First-principles data

r²SCAN predicts that S_O (3-fold site) in CuCaO2 (space group Cmcm) (1 of 16 replaced) has an electronic density of states near the Fermi level (within about 0.4 eV) of 0.161 states/eV per atom.
evGW0@PBEsol gives Li3NaC2O6 (space group P-3m1) a theoretical energy gap of 6.2 eV.
MACE-MPA-0 (machine-learned potential) gives the (11-20) surface of La2BiTe (space group R-3m) (4.6 Å film) a surface energy of 0.7 J/m2.
LDA predicts that neutral Pb_Te (next to 3 K, 1 Pb and 2 Zr) in ZrPbK2Te4 (space group P2/m) (32-atom supercell, elemental reference states) (remark: doubtful: it includes the strain energy of another functional's geometry) has an energy of formation of 2.6 eV.
LMBJ predicts that NaK7O4 (space group Imm2) has a CBM effective mass of 0.65 m_e.
MS2 gives HgCd3Se3S (space group Amm2) a volume per atom of 28 Å³ per atom.
r²SCAN predicts that a (001)-oriented Si surface (space group P21/m) (slab thickness 15.7 Å, H-passivated) has a surface formation energy with respect to the bulk and H2 molecules of 0.150 J/m2.
HSE gives Al_Mn (4-fold site) in Mn5CuS8 (space group I-4m2) (1 of 10 replaced) (remark: doubtful: it includes the strain energy of another functional's geometry) an energy of substitution of -0.7 eV.
HISS gives a sheet of WSTe (space group Imm2) (1 layer) a theoretical min. direct gap of 1.762 eV and an orientationally averaged effective hole mass (harmonic average) of 0.366 m_e.
optB86b-vdW predicts that a (010)-oriented Sn2HfGeO8 surface (space group Cmmm) (10.0 Å slab) has a theoretical energy gap of 1.4 eV.
SG4 gives a (001)-oriented NiLaGe2 surface (space group Cmcm) (6.3 Å slab) an electronic density of states near the Fermi level (within about 0.2 eV) of 0.855 states/eV per atom.
HSE12s predicts that the (11-20) surface of In5AsSb4 (space group R-3m) (4.2 Å film) has a theoretical energy gap of 0.0 eV.